* Ta2Rh5Ge in Pbam: DFT-r2SCAN density of states at the Fermi level 0.66 per eV per atom
* ScMg2Ru in Immm: DFT-r2SCAN density of states at the Fermi level 0.38 per eV per atom
* Fe2RhGe in F-43m: DFT-r2SCAN density of states at the Fermi level 0.56 per eV per atom
* Ba2AuUS5 in Cmc2_1, orthorhombic: r2SCAN+rVV10 density of states at the Fermi level 0.35 per eV per atom